Within GGA-PBEsol, CoCu (space group R-3m) is found to have a lattice parameter a of 2.461 Å, a unit cell dimension c of 12.44 Å, a crystallographic density Dx of 9.353 g cm⁻³, an avg. NN distance rNN of 2.461 Å and a minimum interatomic distance of 2.461 Å. Within WC, an Al(111) slab (11.5 Å thick) (remark: doubtful: it includes the strain energy of another functional's geometry) is found to have a surface formation energy of 0.93 J/m². Experiment gives Al (Fm-3m) a mean surface energy of 0.98 J/m².